Simulation summary

Os(0001) on SiO2(111) (α-cristobalite type) by r2SCAN+rVV10 with HSE06 band edges → n-type Schottky barrier height 3.50 eV
monoclinic K2PaSnS4 in P2/m, no. 10 by r2SCAN+rVV10 → mean atomic volume 27.1 A^3/atom
La3CuSiS7 in P63 by r2SCAN + spin-orbit coupling → S_a (undoped, 900 K) -798 μV/K, thermopower S (undoped, c direction, 900 K) -1094 μV/K
rhombohedral Ba3YInS6 in R-3c, no. 167, holes by HSE06 + spin-orbit coupling → maximum power factor divided by relaxation time at room temperature 19 ×10¹⁰ W/(m K² s), maximum power factor divided by relaxation time at 600 K 29 ×10¹⁰ W/(m K² s), maximum power factor divided by relaxation time at 900 K 35 ×10¹⁰ W/(m K² s)
monoclinic CdSO4·H2O in P21/c, no. 14, hydrogen vacancy defect, site 4e at 0.43 0.07 0.3, in the growth that favours it most by r2SCAN with HSE06 band edges → formation energy (charge +1, Fermi level at VBM) 1.15 eV, formation energy (charge 0, Fermi level at VBM) 2.11 eV, formation energy (charge -1, Fermi level at VBM) 3.80 eV
triclinic Ba4La3F17 in P1, no. 1, barium-on-lanthanum antisite, site 1a at 0.34 0.21 0.91, in the growth that favours it most by r2SCAN with HSE06 band edges (remark: further charges may be stable; Its formation energy is below zero at every Fermi level, so either the crystal takes up this defect in bulk, or a competing phase that would limit it isn't listed) → formation energy (E_F = E_g/2) -1.92 eV
trigonal HfZr2Se6 in P-3m1, no. 164 by HSE06 + spin-orbit coupling → thermopower S (undoped, c direction, 600 K) 761 μV/K, thermopower S (undoped, c direction, 900 K) 567 μV/K
AgInTe2(001)/InSb(100) heterointerface, lattice match 2 by HSE06 (remark: not checked against measurements) → valence-band edge of AgInTe2 above that of InSb -0.15 eV
BaSr3Bi2O in I4mm by HSE06 + spin-orbit coupling → Seebeck coefficient at zero doping and 300 K with 1/τ(E) ∝ DOS(E) -368 μV/K
monoclinic Fe2RhPt8 in C2/m, no. 12 by r2SCAN + spin-orbit coupling → m_L(Fe) with the spin axis along [0.60 0 1] 0.077 Bohr magnetons, m_L(Rh) with the spin axis along [0.60 0 1] 0.034 Bohr magnetons, orbital magnetic moment of iron with spins along the b axis 0.075 Bohr magnetons, orbital magnetic moment of rhodium with spins along the b axis 0.034 Bohr magnetons
monoclinic MoS2Cl3 in P21/c, no. 14 by r2SCAN+U+rVV10 → average atomic basin volume of molybdenum from Bader analysis 11.6 Å^3, average atomic basin volume of sulfur from Bader analysis 21.3 Å^3, average atomic basin volume of chlorine from Bader analysis 27.6 Å^3
trigonal Ag3Co(CN)6 in P-31m, no. 162, n-type carriers by HSE06 + spin-orbit coupling → Seebeck coefficient at 900 K and a carrier concentration of 1e+18 cm⁻³ -780 μV/K, Seebeck coefficient at 900 K and a carrier concentration of 1e+19 cm⁻³ -582 μV/K, Seebeck coefficient at 900 K and a carrier concentration of 1e+20 cm⁻³ -385 μV/K, Seebeck coefficient at 900 K and a carrier concentration of 1e+21 cm⁻³ -195 μV/K